Calculated properties

DFT (r2SCAN) gives Ti<sub>3</sub>Ru<sub>4</sub>Al in I4/mmm an imaginary dielectric function ε<sub>2</sub> (interband only) at 0.5 eV of 39, an imaginary dielectric function ε<sub>2</sub> (interband only) at 0.75 eV of 21, an imaginary dielectric function ε<sub>2</sub> (interband only) at 1 eV of 9.2, an imaginary dielectric function ε<sub>2</sub> (interband only) at 1.25 eV of 6.0, an imaginary dielectric function ε<sub>2</sub> (interband only) at 1.5 eV of 12 and an imaginary dielectric function ε<sub>2</sub> (interband only) at 2 eV of 31.
DFT (r2SCAN) predicts that KLi<sub>4</sub>Cu<sub>3</sub>F<sub>12</sub> in Im-3 has an imaginary dielectric function ε<sub>2</sub> (interband only) at 3 eV of 0.12 and an imaginary dielectric function ε<sub>2</sub> (interband only) at 5 eV of 2.5.
DFT (r2SCAN) gives AuPd$_{2}$Te$_{3}$ in P$\bar{3}$m1 an imaginary dielectric function ε<sub>2</sub> (interband only) at 0.5 eV of 49, an imaginary dielectric function ε<sub>2</sub> (interband only) at 0.75 eV of 43, an imaginary dielectric function ε<sub>2</sub> (interband only) at 1 eV of 46, an imaginary dielectric function ε<sub>2</sub> (interband only) at 1.25 eV of 45, an imaginary dielectric function ε<sub>2</sub> (interband only) at 1.5 eV of 48 and an imaginary dielectric function ε<sub>2</sub> (interband only) at 2 eV of 28.
DFT (r2SCAN) predicts that Pd7AlGe2 in I4/mmm has an imaginary dielectric function ε<sub>2</sub> (interband only) at 0.5 eV of 104, an imaginary dielectric function ε<sub>2</sub> (interband only) at 0.75 eV of 37, an imaginary dielectric function ε<sub>2</sub> (interband only) at 1 eV of 29, an imaginary dielectric function ε<sub>2</sub> (interband only) at 1.25 eV of 31, an imaginary dielectric function ε<sub>2</sub> (interband only) at 1.5 eV of 32 and an imaginary dielectric function ε<sub>2</sub> (interband only) at 2 eV of 19.
DFT (r2SCAN) gives Zr<sub>12</sub>PtIn<sub>3</sub> in P4/mmm an imaginary dielectric function ε<sub>2</sub> (interband only) at 3 eV of 13 and an imaginary dielectric function ε<sub>2</sub> (interband only) at 5 eV of 6.7.
DFT (r2SCAN) predicts that Ca<sub>2</sub>Pd<sub>3</sub>AuIn<sub>2</sub> in P3m1 has an imaginary dielectric function ε<sub>2</sub> (interband only) at 0.5 eV of 97, an imaginary dielectric function ε<sub>2</sub> (interband only) at 0.75 eV of 44, an imaginary dielectric function ε<sub>2</sub> (interband only) at 1 eV of 18, an imaginary dielectric function ε<sub>2</sub> (interband only) at 1.25 eV of 11, an imaginary dielectric function ε<sub>2</sub> (interband only) at 1.5 eV of 8.9 and an imaginary dielectric function ε<sub>2</sub> (interband only) at 2 eV of 7.4.
DFT (r2SCAN) gives TiPt<sub>8</sub>Cu<sub>2</sub> in C2/m an imaginary dielectric function ε<sub>2</sub> (interband only) at 3 eV of 17 and an imaginary dielectric function ε<sub>2</sub> (interband only) at 5 eV of 5.5.
DFT (r2SCAN) predicts that LaMgAl in P6<sub>3</sub>mc has an imaginary dielectric function ε<sub>2</sub> (interband only) at 3 eV of 7.5 and an imaginary dielectric function ε<sub>2</sub> (interband only) at 5 eV of 7.0.
DFT (r2SCAN) predicts that MgZr<sub>3</sub> in Pmmn has an imaginary dielectric function ε<sub>2</sub> (interband only) at 0.5 eV of 75, an imaginary dielectric function ε<sub>2</sub> (interband only) at 0.75 eV of 58, an imaginary dielectric function ε<sub>2</sub> (interband only) at 1 eV of 48, an imaginary dielectric function ε<sub>2</sub> (interband only) at 1.25 eV of 40, an imaginary dielectric function ε<sub>2</sub> (interband only) at 1.5 eV of 29 and an imaginary dielectric function ε<sub>2</sub> (interband only) at 2 eV of 24.
DFT (r2SCAN) gives La<sub>2</sub>Pd<sub>4</sub>Sn<sub>3</sub>Ge in P-4m2 an imaginary dielectric function ε<sub>2</sub> (interband only) at 3 eV of 8.2 and an imaginary dielectric function ε<sub>2</sub> (interband only) at 5 eV of 7.5.
DFT (r2SCAN) gives BaMg<sub>2</sub>ZnGe in I4mm an imaginary dielectric function ε<sub>2</sub> (interband only) at 3 eV of 11 and an imaginary dielectric function ε<sub>2</sub> (interband only) at 5 eV of 5.1.
DFT (r2SCAN) gives ScMg<sub>3</sub>Ni<sub>4</sub> in P4/mmm an imaginary dielectric function ε<sub>2</sub> (interband only) at 0.5 eV of 78, an imaginary dielectric function ε<sub>2</sub> (interband only) at 0.75 eV of 34, an imaginary dielectric function ε<sub>2</sub> (interband only) at 1 eV of 24, an imaginary dielectric function ε<sub>2</sub> (interband only) at 1.25 eV of 21, an imaginary dielectric function ε<sub>2</sub> (interband only) at 1.5 eV of 16 and an imaginary dielectric function ε<sub>2</sub> (interband only) at 2 eV of 12.